First-principles data

crystal; space group; system; method; remark; result
tantalum nitride; Fm-3m; stretched along [110], otherwise unconstrained; RPBE; in r2SCAN the structure is unstable, or nearly so, even before it's strained; "σ_true (tension, ε = 1%) 1.64 GPa; σ_true (tension, ε = 2.5%) 4.44 GPa; σ_true (tension, ε = 5%) 8.05 GPa; σ_true (tension, ε = 6.2%) 9.55 GPa; σ_true (tension, ε = 6.9%) 9.96 GPa; σ_true (tension, ε = 7.5%) 9.84 GPa"
gallium arsenide; F-43m; ordered alloy with C substituting for 1 of 8 As atoms, cell formula Ga8As7C, SG F-43m, charge 0, tensile axis [111], other σij = 0; PBEsol; -; "σ_true (tension, ε = 1%) 1.12 GPa; σ_true (tension, ε = 2.5%) 2.83 GPa; σ_true (tension, ε = 5%) 5.51 GPa; σ_true (tension, ε = 7.5%) 8.01 GPa; σ_true (tension, ε = 10%) 10.2 GPa; σ_true (tension, ε = 12.5%) 11.6 GPa"
iridium; Fm-3m; constant hydrostatic P = 8 GPa, tension ∥ [111], other σij relaxed, σ and ε referenced to the state under P alone; r2SCAN; past the first instability in r2SCAN; "σ_true (tension, ε = 10%) 49.0 GPa; σ_true (tension, ε = 12.5%) 53.7 GPa; σ_true (tension, ε = 15%) 55.8 GPa; σ_true (tension, ε = 17.5%) 56.8 GPa; σ_true (tension, ε = 20%) 56.7 GPa; σ_true (tension, ε = 22.5%) 55.4 GPa"
HfO2; P21/c; baddeleyite structure, axes a < b < c, β = 100°, in uniaxial strain normal to (100), lateral lattice held; PBEsol; past the first instability in r2SCAN; σ_true (tension, ε = 15%) 23.7 GPa
TiN; Fm-3m; in tension along [211], other stresses relaxed; RPBE; -; "σ_true (tension, ε = 15%) 35.4 GPa; σ_true (tension, ε = 17.5%) 34.3 GPa"
Si; Fd-3m; ordered alloy with As on 1 of 32 Si sites, neutral Si31As cell of symmetry I-43m, in tension along [111], other stresses relaxed; RPBE; -; "σ_true (tension, ε = 1%) 1.40 GPa; σ_true (tension, ε = 2.5%) 3.58 GPa; σ_true (tension, ε = 5%) 7.24 GPa; σ_true (tension, ε = 7.5%) 10.6 GPa; σ_true (tension, ε = 10%) 13.2 GPa; σ_true (tension, ε = 12.5%) 15.0 GPa"
aluminum nitride; P63mc; ordered alloy with Sn substituting for 1 of 8 Al atoms, wurtzite phase, neutral Al7SnN8 cell with P3m1 symmetry, under uniaxial tensile stress in the [0001] direction; RPBE; -; "σ_true (tension, ε = 11.2%) 24.5 GPa; σ_true (tension, ε = 11.9%) 24.1 GPa"
rhodium; Fm-3m; stretched along [111], otherwise unconstrained; RPBE; past the first instability in r2SCAN; σ_true (tension, ε = 25%) 33.5 GPa
AlAs; F-43m; in tension along [110], other stresses relaxed; RPBE; -; "σ_true (tension, ε = 15%) 10.7 GPa; σ_true (tension, ε = 17.5%) 11.7 GPa; σ_true (tension, ε = 20%) 12.4 GPa; σ_true (tension, ε = 22.5%) 13.0 GPa; σ_true (tension, ε = 25%) 13.2 GPa; σ_true (tension, ε = 27.5%) 13.1 GPa"
Al; Fm-3m; under a constant hydrostatic pressure of 8 GPa, in tension along [111], other stresses relaxed, stress and strain counted from the hydrostatic state; r2SCAN; -; "σ_true (tension, ε = 1%) 1.72 GPa; σ_true (tension, ε = 2.5%) 4.08 GPa; σ_true (tension, ε = 5%) 7.53 GPa; σ_true (tension, ε = 7.5%) 10.5 GPa; σ_true (tension, ε = 10%) 13.0 GPa; σ_true (tension, ε = 12.5%) 15.1 GPa"
GaP; F-43m; in tension along [100], other stresses relaxed; RPBE; -; "σ_true (tension, ε = 15%) 14.4 GPa; σ_true (tension, ε = 17.5%) 16.4 GPa; σ_true (tension, ε = 20%) 18.2 GPa; σ_true (tension, ε = 22.5%) 19.7 GPa; σ_true (tension, ε = 25%) 20.9 GPa; σ_true (tension, ε = 27.5%) 21.7 GPa"
SiC; P63mc; 4H polytype, in tension along [2-1-10], other stresses relaxed; r2SCAN; -; "σ_true (tension, ε = 30%) 60.0 GPa; σ_true (tension, ε = 32.5%) 59.7 GPa; σ_true (tension, ε = 35%) 58.9 GPa; σ_true (tension, ε = 37.5%) 57.8 GPa"
ruthenium monosilicide; Pm-3m; stretched along [111], otherwise unconstrained; RPBE; past the first instability in r2SCAN; "σ_true (tension, ε = 40%) 18.3 GPa; σ_true (tension, ε = 42.5%) 18.1 GPa; σ_true (tension, ε = 45%) 17.7 GPa"
tungsten; Im-3m; stretched along [211], otherwise unconstrained; RPBE; -; "σ_true (tension, ε = 1%) 3.65 GPa; σ_true (tension, ε = 2.5%) 8.54 GPa; σ_true (tension, ε = 5%) 15.3 GPa; σ_true (tension, ε = 7.5%) 20.8 GPa; σ_true (tension, ε = 10%) 24.4 GPa; σ_true (tension, ε = 12.5%) 26.9 GPa"
Ta; Im-3m; in tension along [110], other stresses relaxed; PBEsol; past the first instability in r2SCAN; "σ_true (tension, ε = 25%) 32.5 GPa; σ_true (tension, ε = 27.5%) 34.0 GPa; σ_true (tension, ε = 30%) 35.1 GPa; σ_true (tension, ε = 32.5%) 35.7 GPa; σ_true (tension, ε = 35%) 36.0 GPa; σ_true (tension, ε = 37.5%) 35.7 GPa"
niobium nitride; Fm-3m; stretched along [111], otherwise unconstrained; r2SCAN; in r2SCAN the structure is unstable, or nearly so, even before it's strained; "σ_true (tension, ε = 1%) 1.80 GPa; σ_true (tension, ε = 2.5%) 4.73 GPa; σ_true (tension, ε = 5%) 10.1 GPa; σ_true (tension, ε = 7.5%) 14.6 GPa; σ_true (tension, ε = 10%) 18.2 GPa; σ_true (tension, ε = 12.5%) 20.2 GPa"
germanium; Fd-3m; stretched along [110], otherwise unconstrained; r2SCAN; -; "σ_true (tension, ε = 1%) 1.32 GPa; σ_true (tension, ε = 2.5%) 3.17 GPa; σ_true (tension, ε = 5%) 5.85 GPa; σ_true (tension, ε = 7.5%) 8.07 GPa; σ_true (tension, ε = 10%) 9.79 GPa; σ_true (tension, ε = 12.5%) 11.2 GPa"
boron arsenide; F-43m; stretched along [100], otherwise unconstrained; r2SCAN; -; "σ_true (tension, ε = 30%) 52.3 GPa; σ_true (tension, ε = 32.5%) 52.5 GPa; σ_true (tension, ε = 35%) 52.1 GPa; σ_true (tension, ε = 37.5%) 51.0 GPa"
gallium nitride; P63mc; ordered alloy with Al substituting for 1 of 4 Ga atoms, B4 parent lattice, cell formula Ga3AlN4, cell symmetry P3m1, total charge 0, complete (0001) planes of Al, [0001] tensile test under uniaxial stress conditions; PBEsol; -; "σ_true (tension, ε = 1%) 3.45 GPa; σ_true (tension, ε = 2.5%) 8.60 GPa; σ_true (tension, ε = 5%) 16.9 GPa; σ_true (tension, ε = 7.5%) 24.3 GPa; σ_true (tension, ε = 10%) 30.4 GPa; σ_true (tension, ε = 12.5%) 34.4 GPa"
cobalt disilicide; Fm-3m; fluorite lattice, [100] tensile loading under constant 8 GPa hydrostatic confinement, all other strains free to relax, stress and strain as increments from the hydrostatic preload; PBEsol; past the first instability in r2SCAN; "σ_true (tension, ε = 15%) 17.9 GPa; σ_true (tension, ε = 17.5%) 20.3 GPa; σ_true (tension, ε = 20%) 23.0 GPa; σ_true (tension, ε = 22.5%) 26.3 GPa; σ_true (tension, ε = 25%) 29.6 GPa; σ_true (tension, ε = 27.5%) 32.6 GPa"
C; Fd-3m; under a constant hydrostatic pressure of 4 GPa, in tension along [111], other stresses relaxed, stress and strain counted from the hydrostatic state; RPBE; -; "σ_true (tension, ε = 13.1%) 82.8 GPa; σ_true (tension, ε = 13.8%) 82.0 GPa; σ_true (tension, ε = 14.4%) 81.2 GPa; σ_true (tension, ε = 15%) 73.5 GPa"
strontium titanate; Pm-3m; cubic perovskite structure, in tension along [111], other stresses relaxed; PBEsol; in r2SCAN the structure is unstable, or nearly so, even before it's strained; "σ_true (tension, ε = 15%) 33.2 GPa; σ_true (tension, ε = 17.5%) 37.2 GPa; σ_true (tension, ε = 20%) 40.9 GPa; σ_true (tension, ε = 22.5%) 44.1 GPa; σ_true (tension, ε = 25%) 47.0 GPa; σ_true (tension, ε = 27.5%) 49.6 GPa"
copper; Fm-3m; stretched along [111], otherwise unconstrained; RPBE; -; "σ_true (tension, ε = 1%) 1.73 GPa; σ_true (tension, ε = 2.5%) 4.23 GPa; σ_true (tension, ε = 5%) 7.95 GPa; σ_true (tension, ε = 7.5%) 11.1 GPa; σ_true (tension, ε = 10%) 13.6 GPa"
calcium fluoride; Fm-3m; cubic fluorite phase, [100] tensile loading, zero lateral and shear stresses; PBEsol; past the first instability in r2SCAN; "σ_true (tension, ε = 27.5%) 31.6 GPa; σ_true (tension, ε = 30%) 33.4 GPa; σ_true (tension, ε = 32.5%) 34.9 GPa; σ_true (tension, ε = 35%) 36.2 GPa; σ_true (tension, ε = 37.5%) 37.4 GPa; σ_true (tension, ε = 40%) 38.3 GPa"